Computed values

With r2SCAN molecular dynamics, we obtain for one impact of a neutral 50 eV Ne atom on fluorinated monoclinic HfO2(-111), with 18.3 F per nm² (incident along the normal, aimed at a point 0.1 Å from the highest Hf atom, on a line that passes 0.54 Å from F 1.8 Å above the top and 0.10 Å from Hf at the top, slab at 0 K, depths below the host's highest atom, negative above it) (remark: one trajectory, not a mean) an instantaneous penetration depth of the projectile at 26 fs of -1.46 angstrom, an instantaneous penetration depth of the projectile at 46.9 fs of -1.69 angstrom, an instantaneous penetration depth of the projectile at 66.9 fs of -2.45 angstrom, an instantaneous penetration depth of the projectile at 80.2 fs of -3.09 angstrom and an instantaneous penetration depth of the projectile at 100 fs of -4.12 angstrom.